bcc Nb Σ5 (310)[001] symmetrical tilt grain boundary with Co impurity, substituting on the most compressed Nb site, one solute atom per 0.86 nm² / r²SCAN (remark: this method missed its lab check; the two sides sheared, so it depends on the coverage) / segregation energy relative to a substitutional site in bulk Nb (negative = favorable segregation): 0.07 eV
H-covered 4H-SiC(0001), reaction CH3(g) + H* → CH4(g) (abstraction by a radical) at a surface Si atom, 0.98 nm² cell / RPBE//r²SCAN+rVV10 (remark: r2SCAN+rVV10 missed its lab check on barriers) / ΔE‡ (from the adsorbed state): 0.18 eV / E_TS relative to separated reactants: 0.20 eV / reverse activation energy from the adsorbed products: 1.12 eV / overall barrier height, largest energy difference between any state and a later, higher one, counting desorption: 0.20 eV
alpha-Al₂O₃ (space group R3̄c, No. 167), F_O-F_O complex, charge 0, atom: O with 4 Al at 1.79 to 2.06 Å, 3.1 Å from the defect / PBEsol ΔSCF on r²SCAN geometries (remark: such values missed their lab check) / change in oxygen 1s binding energy from its perfect-crystal value: -0.96 eV
BaAg (space group Pnma, No. 62), r2SCAN structure, axes b < c < a / r²SCAN+SOC / resistivity–mean free path product for transport along a, constant-λ approximation: 31.9 ×10⁻¹⁶ Ω m² / b-axis ρ₀λ figure of merit in the constant-mean-free-path approximation: 25.1 ×10⁻¹⁶ Ω m² / ρ₀λ product along c (constant mean free path approximation): 31.7 ×10⁻¹⁶ Ω m² / ρλ product (constant mean free path, from the direction-averaged conductivity): 29.2 ×10⁻¹⁶ Ω m²
gaseous TiCl3(NMe3), name: trichloro(trimethylamine)titanium / ωB97M-V//ωB97X-D3(BJ) (remark: not checked against measurements) / adiabatic electron affinity (AEA): 1.54 eV
neutral Ca atom interacting with a neutral Tl atom in vacuum, lowest electronic state found, relative to the separate atoms / scalar-relativistic CCSD(T) (remark: not checked against measurements; lacks spin-orbit coupling, which matters here) / pair potential V(r) at r = 1.6 Å: 20.74 eV / pair potential V(r) at r = 1.8 Å: 10.67 eV / pair potential V(r) at r = 2 Å: 5.497 eV / pair potential V(r) at r = 2.2 Å: 2.797 eV / pair potential V(r) at r = 2.4 Å: 1.423 eV / pair potential V(r) at r = 2.6 Å: 0.540 eV
free-standing 2H-WS₂ monolayer with Ni at the W site / dielectric-dependent range-separated hybrid r²SCAN (remark: such values missed their lab check) / trap level E_t − E_v (+/0): 0.66 eV / donor ionization energy (+/0): 2.27 eV / vacuum-aligned ε(+1/0): -5.77 eV / acceptor ionization energy (0/-): 1.66 eV / trap depth E_c − E_t (0/-): 1.27 eV / vacuum-aligned ε(0/-1): -4.77 eV
single C-for-Rh substitution 0.5 Å deep in Si-terminated RhSi(011) (MnP prototype), axes b < a < c, C relaxes off the site / rev-vdW-DF2 / C z-coordinate relative to the top atoms of the clean slab (positive towards vacuum): -0.75 Å / deviation of the carbon atom from the regular lattice position: 0.92 Å / closest carbon–silicon contact distance: 1.90 Å / closest carbon–rhodium contact distance: 2.27 Å / AIM atomic charge q_C: -2.15 e / maximum relaxation distance of any host atom: 0.74 Å
non-crystalline In-Ga oxide of metal composition In:Ga = 1:1, O atom (bonded to 2 In and 2 Ga; to 2 In and 1 Ga without the defect; 2.58 Å from the defect) at interstitial H (charge -1; as H on metal; nearest metals In at 1.9 Å, In at 2.0 Å, Ga at 2.6 Å, In at 2.9 Å and Ga at 3.4 Å) / r²SCAN (remark: not checked against measurements; a learned potential made the glass; usually not the lowest form at this charge; includes a lasting rearrangement of the glass; without the cell's charged background, about 0.2 eV higher per unit of positive charge; with the core hole its sign may differ) / O 1s binding energy shift without final-state effects, relative to the O average in the defect-free film: 0.47 eV / defect-induced initial-state shift in the O 1s binding energy of the same atom: 0.33 eV
freestanding monolayer h-BN with adsorbed H₂S, coverage 0.74 per nm², intact / ωB97M-V//r²SCAN+rVV10 (remark: not checked against measurements) / binding energy to the surface (negative if bound): -0.19 eV
α-cristobalite SiO₂(101) with 4.9 single Si-OH groups per nm², reaction O-SiMe3* + MgCp2 → O-Mg(C5H5)* + Si(C5H5)Me3 (inhibitor's displacement; following O-H* + SiMe3(NMe2) → O-SiMe3* + HNMe2; the grafted Si is bonded to one O of the surface), 1.63 nm² cell / ωB97M-V//r²SCAN+rVV10 (remark: not checked against measurements) / ΔE‡ (from the adsorbed state): 2.47 eV / E_TS relative to separated reactants: 1.52 eV / reverse activation energy from the adsorbed products: 1.79 eV / overall barrier height, largest energy difference between any state and a later, higher one, counting desorption: 2.47 eV
*CH₃CH(CH₃)NCCH₃ → *CH₃CH(CH₃)NCCH₂ + *H on the Ni/Si-terminated NiSi(111) facet / harmonic transition-state theory on r²SCAN+rVV10//rev-vdW-DF2 (remark: the same calculation in rev-vdW-DF2 missed its lab check on barriers) / log10(k_f/s⁻¹) at 200 °C: 1.6 / log10(k_f/s⁻¹) at 300 °C: 3.5 / log10(k_f/s⁻¹) at 400 °C: 4.9 / log₁₀(k_−1/s⁻¹), reverse step, per site with θ = 1 for each reacting adsorbate, T = 300 °C: 2.3